Computed values

crystal	case	method	remark	result
Si(100)-(2×1), with one F on each dimer atom	etch step (*Ge)(*Si)(*SiF)SiF + HF(g) → (*Ge)(*SiF)SiF2 + *SiH (HF breaking the Si-Si back bond; Ge in place of one of the site's Si neighbours), 1.18 nm² cell	HSE06-D3(BJ)//r2SCAN+rVV10	not checked against measurements	adsorption energy ΔE$_{ads}$ of the unreacted species (more negative = more strongly bound) -0.32 eV; E(product) − E(separated reactants) -0.59 eV
α-cristobalite SiO$_{2}$(101) with 4.9 Q3 silanols (single Si-OH) per nm²	reaction O-HfCl3* + H → O-HfCl2* + HCl (ligand's removal by a hydrogen atom; following O-H* + HfCl4 → O-HfCl3* + HCl; the grafted Hf is bonded to one O and one OH of the surface), periodic surface cell, 1.63 nm²	HSE06-D3(BJ)//r2SCAN+rVV10	not checked against measurements	E$_{ads}$ of the unreacted molecule (negative = bound) 0.01 eV; E$_{rxn}$ (separated products vs. separated reactants) 0.83 eV; reaction energy for the lowest-energy site found, between separated reactants and separated products 0.77 eV; E$_{rxn}$ with the gaseous product still adsorbed, relative to the separated reactants 0.37 eV; desorption energy E$_{des}$ (gaseous product) 0.46 eV